{"compound": "C at the Σ3 (111)[1-10] symmetric tilt grain boundary in bcc Mo", "system": "one solute atom per 0.69 nm²", "method": "DFT-r2SCAN", "remark": "only its sign was checked against measurements", "Rice-Wang strengthening energy per solute atom (positive = strengthening, negative = embrittling), solute in its most stable site on either fracture surface [eV]": 0.94, "change in work of separation per unit area (solute at its most stable site on either fracture surface) [J/m^2]": 0.22}
{"compound": "Si self-diffusion along the Σ5 (310)[001] symmetric tilt grain boundary in diamond-cubic Si", "system": "charge 0", "method": "DFT-HSE06", "remark": "not checked against measurements; a lower path may exist", "Em of the Si vacancy along [13̄0] [eV]": 1.72, "Si SIA migration energy along [001] [eV]": 0.63, "Si SIA migration energy along [13̄0] [eV]": 0.49}
{"compound": "gaseous Si(SiH3)(OMe)3", "method": "PBE0-D3(BJ)", "molecular dipole [D]": 1.43, "highest occupied molecular orbital (HOMO) energy [eV]": -7.67, "computed frontier orbital energy gap [eV]": 7.46, "E_ZPE [kJ mol⁻¹]": 402.8, "S° at T = 298 K [J/(mol K)]": 487, "harmonic frequency of the mode with the highest IR intensity [cm-1]": 1140}
{"compound": "reaction Rh(acac)(cod)* → Rh(CH3C(O)CHC(CH2)O)(cod)* + H* on Rh(111)", "system": "acac: acetylacetonate, cod: 1,5-cyclooctadiene", "method": "rev-vdW-DF2", "remark": "this method puts whole depositions too far uphill", "ΔE of reaction with adsorbates at infinite separation [eV]": -0.30}
{"compound": "SiMe3(OEt) adsorbed on amorphous SiO2 with 4.1 OH per nm²", "system": "intact molecule, surface coverage 0.69 nm^-2", "method": "rev-vdW-DF2//r2SCAN+rVV10", "remark": "the same calculation in r2SCAN+rVV10 missed its lab check; one small patch, and a learned potential made the glass; the surface is metastable, as it has a lower form", "adsorption energy E_ads (negative = exothermic) [eV]": -0.97}
{"compound": "sublimation 1/2 Al2(C4H7O3)2(Me)4(s) → AlC6H13O3(g) (C4H7O3 has SMILES COC(=O)C(C)[O-])", "system": "molecular solid, P21/c, 2 f.u. per primitive cell, assumed isostructural with the gallium analogue", "method": "rev-vdW-DF2", "remark": "this method missed its lab check on differences between like compounds; probably too high, as the crystal has no thermal expansion or disorder", "entropy of sublimation at 298 K and 1 bar [J/(mol K)]": 241}
{"compound": "the gas-phase dissociative ionization e⁻ + V(NH2)4 → V(NH2)3 + NH2⁺ + 2 e⁻", "method": "CCSD(T)//ωB97X-D3(BJ)", "remark": "not checked against measurements; some of this molecule's thresholds have a large triples correction", "thermodynamic threshold (T = 0 K) [eV]": 14.58}
{"compound": "PtAl", "space_group": "P2₁3, #198", "system": "freestanding 0.48-nm-diameter nanowire oriented along the [100] direction, 6-atom Al₃Pt₃ repeat unit", "method": "RPBE on rescaled r2SCAN geometries", "remark": "not checked against measurements; partly reconstructed from the ideal cut", "per-atom excess energy E_exc vs. bulk (0 K) [eV/atom]": 1.142, "energy relative to bulk, normalised to the nominal surface area (T = 0 K) [J/m^2]": 1.46}
{"compound": "AlCl₂ + NSi₂H₆ dissociation channel of the isolated AlCl₂(NSi₂H₆) molecule", "method": "PBE0-D3(BJ)//ωB97X-D3(BJ)", "remark": "not checked against measurements", "energy required to break the bond at T = 0 K [eV]": 4.58}
{"compound": "TaB2", "space_group": "P6/mmm", "system": "H trapped at a vacancy of B, H next to 3 Ta and 4 B", "method": "DFT-r2SCAN", "remark": "not checked against measurements; the real crystal is probably full of vacancies, unlike this ideal one", "vacancy trapping energy of interstitial hydrogen neglecting zero-point energy (positive when trapping is favorable) [eV]": 1.59, "ZPE-corrected binding energy of interstitial hydrogen to the vacancy (positive for attraction) [eV]": 1.60}
{"compound": "chain-C6 adsorbed on Ru(10-15)", "system": "chain-C6: a chain of bare carbon atoms", "method": "optB88-vdW//rev-vdW-DF2", "remark": "the same calculation in rev-vdW-DF2 missed its lab check", "formation energy relative to CH₄(g) and H₂(g) [eV]": 8.05}
{"compound": "amorphous InGaZnO4", "system": "In atom (neighbours O at 2.04, 2.11, 2.16, 2.24 and 2.26 Å; H at 2.13 Å; nearest metal Zn at 3.04 Å; 2.13 Å from the defect) at an O vacancy holding two H (charge +1; as two H on metals; the missing O was bonded to 3 In and 1 Zn; nearest metals Zn at 1.7 Å, In at 2.3 Å, In at 2.3 Å, In at 2.5 Å and Zn at 3.0 Å)", "method": "LAK on r2SCAN geometries", "remark": "a learned potential made the glass; the structure isn't a minimum in HSE06; this form is never the stable one in HSE06", "s-orbital spin population in the atom's PAW sphere [electrons]": 0.001, "p contribution to the atom's net spin in its projector augmented-wave (PAW) sphere [electrons]": 0.007, "d-orbital spin population in the atom's PAW sphere [electrons]": 0.011}
{"compound": "wurtzite-type Al₀.₇₅Sc₀.₂₅N with yttrium substituted on 8.33% of the cation sites", "system": "film orientation (0001), biaxial strain -1%, one Al₃₂Sc₁₂Y₄N₄₈ SQS, switching path: uniform, via layered hexagonal", "method": "DFT (LDA)", "remark": "not checked against measurements", "ferroelectric switching barrier [meV per formula unit]": 297.5, "energy of the switched state relative to the initial state, with the dopant sites unchanged [meV per formula unit]": 13.8}
{"compound": "pristine W(110)", "system": "reaction Al(iBu)3 → Al(iBu)2* + iBu* (Al(iBu)3 = triisobutylaluminium), 1.48 nm² supercell, gas pressure 10 Pa", "method": "transition-state theory on r2SCAN+rVV10", "remark": "this method missed its lab check on sticking probabilities", "base-10 logarithm of the per-site net rate in s⁻¹ at 150 °C, assuming no competing reactions": 4.3, "base-10 logarithm of the per-site net rate in s⁻¹ at 250 °C, assuming no competing reactions": 4.2, "base-10 logarithm of the per-site net rate in s⁻¹ at 350 °C, assuming no competing reactions": 4.2, "base-10 logarithm of the per-site net rate in s⁻¹ at 450 °C, assuming no competing reactions": 4.1}
{"compound": "amorphous In-Ga-Zn oxide (In:Ga:Zn = 2:1:1)", "system": "In atom (bonded to 5 O; 3.91 Å from the defect) at interstitial H (charge -1; as a hydroxyl; nearest metals Zn at 2.1 Å, Zn at 2.3 Å, Ga at 2.3 Å, In at 2.7 Å and In at 3.0 Å)", "method": "HSE06 on r2SCAN geometries", "remark": "such values missed their lab check, which had only other elements; a learned potential made the glass; it may ionize in a larger cell; metals trap two of the electrons, and in HSE06 such forms are almost never as stable as charge +1", "¹¹⁵In C_Q [MHz]": 229}
{"compound": "adsorbed CF₂ on the distorted bare c-TaN(100) surface", "system": "coverage 0.65 per nm², reacted: split into C (on N and Ta) and 2 × F (on Ta), 2 C-F bonds opened", "method": "r2SCAN+rVV10", "remark": "this method missed its lab check; the thin slab distorts; the surface is metastable, as it has a lower form; other products may be lower", "reactive adsorption energy from the gas (negative if exothermic) [eV]": -7.84}